DFT results

AgIn (P3m1), (0001) in-plane biaxial strain of +0.8%
functional: r2SCAN meta-GGA
remark: doubtful: the k-mesh, or the interpolation on it, may be too coarse
electronic DOS in a window of about ±0.2 eV centered on the Fermi energy: 0.322 states/eV per atom

GeSiCSn (Pmm2)
functional: GGA-PBEsol
electronic DOS in a window of about ±0.2 eV centered on the Fermi energy: 0.315 states/eV per atom
average electron speed at the Fermi level: 7.909 10⁵ m/s

CrB-type CaSi
functional: revPBE+D3(BJ)
electronic DOS in a window of about ±0.2 eV centered on the Fermi energy: 0.440 states/eV per atom

ordered In0.75Al0.25P (I-42m), in the In3AlSe4 lattice
functional: GGA-PBEsol
electronic DOS in a window of about ±0.2 eV centered on the Fermi energy: 0.911 states/eV per atom

PdLiAl4 (R-3m), pressure: 7.5 GPa
functional: GGA-PBE
electronic DOS in a window of about ±0.2 eV centered on the Fermi energy: 0.348 states/eV per atom

HfTaC2 (R-3m)
functional: WC
electronic DOS in a window of about ±0.2 eV centered on the Fermi energy: 0.241 states/eV per atom

Au
functional: GGA-PBE
electronic DOS in a window of about ±0.2 eV centered on the Fermi energy: 0.291 states/eV per atom
average electron speed at the Fermi level: 13.27 10⁵ m/s
Hill-averaged shear modulus GH: 19.08 GPa
Young's modulus (Voigt–Reuss–Hill average): 54.77 GPa
elastic constant C11: 156.0 GPa
elastic constant C12: 133.9 GPa
experiment: shear modulus 28 GPa (fcc, 293 K), Young's modulus 79 GPa (fcc, 293 K, annealed), C11 186 GPa (fcc, single crystal, 298 K), C12 163.1 GPa (fcc, 300 K)

W2ZrS6 (P3m1), -1.5% (0001) biaxial strain, out-of-plane dimension fixed
functional: DFT-LDA
remark: doubtful
electronic DOS in a window of about ±0.2 eV centered on the Fermi energy: 0.132 states/eV per atom

YNi2B2C (I4/mmm)
functional: rSCAN
electronic DOS in a window of about ±0.2 eV centered on the Fermi energy: 0.474 states/eV per atom

CdSe (Fm-3m)
functional: r2SCAN+D4
remark: doubtful
electronic DOS in a window of about ±0.2 eV centered on the Fermi energy: 0.062 states/eV per atom

MnFe2Co (R-3m), [11-20] axis strained uniaxially by -1%
functional: GGA-PBE
remark: doubtful
electronic DOS in a window of about ±0.2 eV centered on the Fermi energy: 1.334 states/eV per atom
average electron speed at the Fermi level: 2.809 10⁵ m/s
degree of spin polarisation around EF: -11.01 %
largest single-site spin moment (m_max): 1.800 μB
strain-induced change in total energy: 0.735 meV atom⁻¹
σ (uniaxial, tension positive): -2.332 GPa

SrLuAl4Ge4 (P2/m), (001) in-plane biaxial strain of +1.6%
functional: GGA-PBE
electronic DOS in a window of about ±0.2 eV centered on the Fermi energy: 0.235 states/eV per atom
average of the two in-plane principal stresses (tension taken as positive): 1.791 GPa

Hg2Sb2Te5 (P-3m1), (0001) in-plane biaxial strain of +2%
functional: DFT-LDA
remark: doubtful
electronic DOS in a window of about ±0.2 eV centered on the Fermi energy: 0.236 states/eV per atom

PbSnPSb (R3m)
functional: AM05+SOC
electronic DOS in a window of about ±0.2 eV centered on the Fermi energy: 0.431 states/eV per atom
average electron speed at the Fermi level: 6.941 10⁵ m/s

MgSnSb2 (Ima2)
functional: PBE+D3
electronic DOS in a window of about ±0.2 eV centered on the Fermi energy: 0.461 states/eV per atom

TaMoS2Te2 (P-6m2), [0001] axis strained uniaxially by -0.8%
functional: SCAN
electronic DOS in a window of about ±0.2 eV centered on the Fermi energy: 0.705 states/eV per atom

Cr2ZrTiN4 (Pmm2), +1% uniaxial strain along [010]
functional: GGA-PBEsol
electronic DOS in a window of about ±0.2 eV centered on the Fermi energy: 0.269 states/eV per atom
degree of spin polarisation around EF: -49.57 %
largest single-site spin moment (m_max): 2.269 μB
strain-induced change in total energy: 1.430 meV atom⁻¹
σ (uniaxial, tension positive): 4.920 GPa

Ti2SiGe3 (C2), -0.5% uniaxial strain along [001]
functional: r2SCAN meta-GGA
electronic DOS in a window of about ±0.2 eV centered on the Fermi energy: 0.332 states/eV per atom
strain-induced change in total energy: 0.355 meV atom⁻¹
σ (uniaxial, tension positive): -1.371 GPa

CrFePt2Cd2 (R3m)
functional: GGA-PBE
remark: not the ground state
electronic DOS in a window of about ±0.2 eV centered on the Fermi energy: 0.789 states/eV per atom
degree of spin polarisation around EF: -10.61 %
largest single-site spin moment (m_max): 3.416 μB

cubic perovskite SrNbO3, [110] axis strained uniaxially by -1%
functional: r2SCAN meta-GGA
remark: doubtful
electronic DOS in a window of about ±0.2 eV centered on the Fermi energy: 0.242 states/eV per atom

TiNbMo2 (P2/m)
functional: revPBE
electronic DOS in a window of about ±0.2 eV centered on the Fermi energy: 1.135 states/eV per atom
average electron speed at the Fermi level: 3.938 10⁵ m/s

body-centered cubic Li
functional: r2SCAN meta-GGA
electronic DOS in a window of about ±0.2 eV centered on the Fermi energy: 0.437 states/eV per atom
average electron speed at the Fermi level: 9.312 10⁵ m/s

RhIrAl2 (Fm-3m)
functional: GGA-PBE
electronic DOS in a window of about ±0.2 eV centered on the Fermi energy: 0.325 states/eV per atom
average electron speed at the Fermi level: 4.404 10⁵ m/s
ħω_p (directional average): 4.676 eV
product of resistivity and electron mean free path, averaged over directions: 16.86 10⁻¹⁶ Ω m²

TaZr2C3 (I4/mmm), on the lattice of TaZr2N3
functional: GGA-PBEsol
electronic DOS in a window of about ±0.2 eV centered on the Fermi energy: 0.233 states/eV per atom